DFT results

Compound & Case & Theory & Remark & Em of the Mn–vacancy complex on Cu sites, ∥ [-101] [eV] & Em of the Mn–vacancy complex on Cu sites, ∥ [1-21] [eV] & Activation energy for migration of the Mn interstitial or interstitialcy along [-101] [eV] & Activation energy for migration of the Mn interstitial or interstitialcy along [1-21] [eV] \\
\hline
Mn diffusion along the coincidence interface of Cu(111) with two sheets of 2H-MoS2 & coincidence-site match of 19:12 surface cells, θ = 6.6°, MoS₂ strain -0.2%, -0.2% & RPBE+D4 & the same calculation in r2SCAN missed its lab check; an idealized interface & 0.90 & 0.90 & 1.26 & 1.26 \\